| formula | case | method | remark | shortest bond length Co-Co [Å] | longest bond length Co-Co [Å] | bond length Co-S (to the adsorbate) [Å] |
|---|---|---|---|---|---|---|
| clean Co(0001) surface | surface Co atom (bonded to 9 Co, and to S of the adsorbate; 0.1 Å above the adsorbate-free surface's top heavy atom) beside reacted H2S (split into S (on Co) and 2 × H (on Co)), coverage 1.19 per nm² | r2SCAN+rVV10 | other products may be lower | 2.42 | 2.53 | 2.14 |